crystal  symmetry  case  observed  functional  remark  average electron effective mass [mₑ]
Li4AsH  No. 88  uniaxial strain ε = -2.25% along [001]  -  AM05  -  0.31
PbS2O5  No. 14  biaxially strained by +2% in the (001) plane  -  TPSS  doubtful  1.54
Mg3ZnS4  C2/m  +2.4% biaxial strain in the (010) plane, other dimensions held  -  DFT-r2SCAN  -  0.36
w-BN  -  biaxially strained by +0.8% in the (11-20) plane  -  DFT-PBEsol  -  0.41
CdZn2Sc2O6  No. 160  -  -  DFT-PBEsol  -  0.31
NaO3Cl  No. 11  -  -  DFT-PBEsol  -  2.41
NaCrO2  C2/m  -  -  DFT-r2SCAN  -  1.17
GeYSb3Te7  No. 156  -  -  DFT (LDA)  -  0.19
TiSi3O8  C2/m  +2.25% biaxial strain in the (010) plane  -  DFT-PBE  doubtful  2.26
LiAlBr4  No. 65  -  -  PBE+D3(BJ)  -  0.33
In5AlP6  No. 8  under uniaxial strain of +3% in the [001] direction, other dimensions fixed  -  RPBE  -  0.07
PbHgSSe  No. 186  -  -  DFT (LDA)  doubtful  0.09
InAlN2  No. 187  P = 8 GPa  -  SCAN  -  0.18
Ga2Al2PAs3  No. 115  +1% equibiaxial strain in (001), other strain components zero  -  DFT-r2SCAN  -  0.16
SnSiO4  P63  -  -  PBE+D3(BJ)  -  0.59
SiO2  No. 46  biaxially strained by +2% in the (001) plane  SiO2 (amorphous): electron mass 0.5 m_e (film, tunnelling effective mass, thermally grown thin oxide, Fowler-Nordheim tunnelling)  DFT-PBEsol  -  0.61